{"compound": "amorphous As2Se3", "system": "reaction As-Se + HF → As-F + H-Se of one molecule with one As-Se bond, at one 2.41 Å bond picked as typical, with the attacked As bonded to 3 Se, and the leaving Se to 2 As at an angle of 94° to the bond, in the product", "method": "r2SCAN+rVV10", "remark": "a learned potential made the glass", "Bader charge of the attacked As [e]": 0.92, "Bader charge of the leaving Se [e]": -0.13, "Bader charge of the molecule's F [e]": -0.72, "Bader charge of the transferred H [e]": -0.02}